DFT results

| compound | space group | system | theory | remark | result |
|---|---|---|---|---|---|
| *CHNH₂ → *NH₂ + *CH on the Si-terminated (110) facet of Mo₅Si₃ | - | - | harmonic transition-state theory on rev-vdW-DF2 | this method missed its lab check on barriers | 200 °C forward rate constant, log10(k/s⁻¹) 6.5; 300 °C forward rate constant, log10(k/s⁻¹) 7.8; 400 °C forward rate constant, log10(k/s⁻¹) 8.7; log10 of the backward rate constant in site⁻¹ s⁻¹ at 300 °C and unit coverages -2.5 |
| H/Ge(100)-(2×1) with H-Ge-Ge-H dimers | - | etch step (*Ge)2(*GeH)Ge(OCH3) + H2O(g) → (*Ge)2Ge(OCH3)(OH) + *GeH2 (H2O breaking the Ge-Ge dimer bond), computational cell spanning 1.28 nm² in the surface plane | RPBE//r²SCAN+rVV10 | not checked against measurements | adsorption energy E_ads before reaction (negative = exothermic) -0.07 eV; energy of reaction (infinitely separated reactants to product) 0.43 eV |
| the reaction SiH2I2* → SiH2I* + I* on Ni-terminated δ-Ni2Si(100) (axes b < a < c) precovered with 5.7 I per nm² | - | 1.05 nm² cell | r²SCAN+rVV10//rev-vdW-DF2 | the same calculation in rev-vdW-DF2 missed its lab check on clean surfaces' barriers; an adsorbed state may be short-lived; a lower path, on which other bonds change too, may exist | activation barrier relative to the adsorbed reactant 0.66 eV; reverse reaction barrier with respect to separately adsorbed products 1.24 eV |
| Al(CH3CH(CH2)CH3)2(EtCp) adsorbed on Al-terminated NiAl(100) | - | - | optB88-vdW//rev-vdW-DF2 | the same calculation in rev-vdW-DF2 missed its lab check on binding energies; a bond is so stretched that an adsorbate may be little more than its pieces; an adsorbate's ring lies on the surface, and has nearly left its metal; some starts fell apart, so it may be short-lived | harmonic Gibbs free energy of adsorption at 10 Pa and 200 °C -1.55 eV; harmonic Gibbs free energy of adsorption at 10 Pa and 300 °C -1.20 eV; harmonic Gibbs free energy of adsorption at 10 Pa and 400 °C -0.85 eV |
| gas-phase BCl₃ + GeH₃ → BCl₂ + GeH₃Cl abstraction transition state | - | doublet pathway | ωB97X-D3(BJ) | - | length of the B-Cl bond being cleaved 2.30 angstrom; bond order (Mayer) of the B–Cl bond undergoing cleavage 0.44; length of the forming Ge–Cl bond 2.23 angstrom; Ge–Cl Mayer bond order (forming bond) 0.78 |
| adsorbed SiH₃N(CH₃)₂ on tetragonal WSi₂(112) (Si termination, 8.0 Cl/nm² preadsorbed) | - | 1.24 nm² of surface per periodic cell | rev-vdW-DF2 | the surface itself rearranges; the layer has a lower arrangement that the search missed; may include a further rebuilding of the surface | net QTAIM charge on the adsorbate 0.18 e; adsorption-induced work function change -0.57 eV; maximum harmonic vibrational wavenumber of the adsorbate 3025 cm^-1 |
| the reaction Al(Me-amd)* → Al* + Me-amd* on Co(0001) | - | Me-amd: N,N'-dimethylacetamidinate | RPBE//rev-vdW-DF2 | this method puts whole depositions too far uphill | energy change of the surface reaction, each species adsorbed on its own 1.79 eV |
| luzonite Ga₀.₇₅Al₀.₂₅As | - | W interstitial, ordered compound, μi set to the pure elements | rev-vdW-DF2 with HSE06 band edges | a lower state may be missing; not checked against measurements | midgap formation energy 4.76 eV; favoured charge state with the Fermi energy at the middle of the band gap 1 e |
| free-standing HfO₂ slab (parent phase: monoclinic P21/c, orientation: (111), cation layers: 6) | - | 2 substitutional Y (Hf site, second cation layer) and 1 V_O per 49 Å² supercell, clean slab | r²SCAN+rVV10 | not checked against measurements | average bond-vector change from doping in cation layer 1, counting from the doped side 0.44 angstrom; average bond-vector change from doping in cation layer 2, counting from the doped side 0.35 angstrom; average bond-vector change from doping in cation layer 3, counting from the doped side 0.12 angstrom; average bond-vector change from doping in cation layer 4, counting from the doped side 0.05 angstrom; average bond-vector change from doping in cation layer 5, counting from the doped side 0.02 angstrom; average bond-vector change from doping in cation layer 6, counting from the doped side 0.01 angstrom |
| Q³ α-cristobalite SiO₂(101) surface (4.9 SiOH nm⁻²) | - | band of the N-H stretch of NH bonded to N and Ru (one mode per cell) at the reacting site after the step O-Ru(EtCp)* + N2H4 → O-Ru(NHNH2)* + EtCpH (earlier: Ru(EtCp)(dmpd) binds at O-H and loses dmpd as Hdmpd; dmpd = 2,4-dimethylpentadienyl), cell covering 1.6 square nanometres | rev-vdW-DF2 | such values missed their lab check in r2SCAN+rVV10; the product may have lower forms | vibrational frequency in the harmonic approximation 3253 cm^-1 |
| monocation [Sn(NH₃)(OH)(H₂O)₂]⁺ in water solution | - | distorted seesaw, singlet | ωB97M-V/SMD//B3LYP-D4 with no outer waters | - | HOMO eigenvalue -9.320 eV; LUMO energy (may be a diffuse state) 0.691 eV; continuum solvation energy -285.5 kJ mol⁻¹; dipole moment about the center of mass 1.93 D |
| Al₃Sc | Pm3̄m | random substitution of aluminum by indium, Al-site fraction 33%, overall site fraction 25.0/100, no phonons, direction-averaged | LDA + Kubo-Greenwood on PBEsol geometries | over 15% unsure, as the sampled cells differ | residual resistivity ρ0 12.9 μΩ-cm; specific residual resistivity of the defects ρ0/c 0.52 μΩ cm per % of sites |
| MgF2(110) | - | ligand transfer F* + SiCl2(CH3)2 → Cl* + SiFCl(CH3)2, which hands Cl to a top Mg atom (originally bonded to 5 F), 1.58 nm² cell | ωB97M-V//r²SCAN+rVV10 | not checked against measurements; the ligand ends on another atom | reaction energy from the strongest-bound state located to the separated products 1.37 eV |
| Si(OEt)4 adsorbed on fluorinated anatase TiO2(101), with 5.2 terminal F and 5.2 bridging F per nm² | - | molecular adsorption, coverage 0.86 nm⁻² | r²SCAN+rVV10 | not checked against measurements; the gap nearly closes, so it's sensitive to the cell and method | E_ads (negative for stable adsorption) -0.64 eV |
| baddeleyite (O₂Zr) | - | Ir dopant on a Zr site, total magnetic moment 3 μB for q = +2 and 2 μB for q = +1 | DD-r²SCAN + one-dimensional multiphonon theory with HSE06 coupling | the spin is unsure; the carrier changes its orbital on the way; the host also self-traps holes; such values missed their lab check badly, and real capture can be far faster | direct multiphonon hole capture cross-section at 300 K, charge state +1 4.9e-20 cm² |
| In-Ga-Zn oxide (amorphous, 1:3:2 metal atomic ratio) | - | O atom (of a hydroxyl; neighbours Ga at 1.91 Å (which has 4 O), Ga at 1.94 Å (5 O); H at 0.997 Å; 1.0 Å from the defect) at interstitial H (charge +1; as a hydroxyl; nearest metals Ga at 2.4 Å, Ga at 2.5 Å, Ga at 2.5 Å, Zn at 2.6 Å and In at 3.1 Å) | LAK with a full core hole on r²SCAN geometries | such values missed their lab check; a learned potential made the glass | ΔE_onset (O K-edge XAS, relative to the same atom without the defect) 1.84 eV; defect-induced shift of the same atom's O K-edge absorption centroid 1.04 eV |